Computed values

Mg8NiIn2 (#71) / DFT-r2SCAN / CIE 1976 lightness: 89 / CIELAB a*: 0.00 / yellowness (b*): -1 / chroma in the CIE L*a*b* colour space: 1
ordered Mg1.5Zn0.5Cu (#123) / DFT-r2SCAN / CIE 1976 lightness: 95 / CIELAB a*: -1 / yellowness (b*): 3 / chroma in the CIE L*a*b* colour space: 3
ordered CuSe0.5S1.5 (#6) / DFT-r2SCAN / CIE 1976 lightness: 47 / CIELAB a*: 16 / yellowness (b*): -14 / chroma in the CIE L*a*b* colour space: 22
LaPtGa2Al4 (#123) / DFT-r2SCAN / CIE 1976 lightness: 76 / CIELAB a*: -1 / yellowness (b*): 1 / chroma in the CIE L*a*b* colour space: 1